RbGeVCl₆ (space group P312) was studied in MACE-MPA-0+D3(BJ) (machine-learned potential), where its mean atomic volume equals 30 A^3/atom.
Within r2SCAN meta-GGA, a neutral N vacancy (VN) (next to 1 In and 5 Sc) in YSc₄In₃N₈ (space group C2/m) (32-atom simulation cell, with respect to the elemental phases) is found to have an E_form of 3.6 eV.
MgRhSb (space group F-43m) was studied in DFT-LDA (remark: doubtful: it includes the strain energy of another functional's geometry), where its enthalpy of formation equals -0.5 eV/atom.
LaGa₃ (space group C2/m) was studied in DFT (PBEsol), where its Θ_D (elastic) equals 326.2 K.
Within PET-OMat-S (machine-learned potential), the (0 0 1) surface plane of Pt₆Pd₅Ga (space group Immm) (5.8 Å thick layer) is found to have a surface formation energy of 1.7 J/m².
Within HSE06 hybrid DFT, the (100) surface of Ga4GeSb2Te (space group I-42m) (12.1 Å film) is found to have an electron affinity of 3.7 eV.
In-site Pb (PbIn) (site 2 of 3) in Ni₆AuIn₄Bi (space group P-6m2) (substitution level 1/12) was studied in r2SCAN meta-GGA, where its substitution energy equals 0.5 eV.
The (1 0 0) surface plane of CsBeF₃ (space group P2₁2₁2₁) (7.2 Å thick layer) was studied in HSE06 hybrid DFT, where its calculated minimum direct band gap equals 8.057 eV.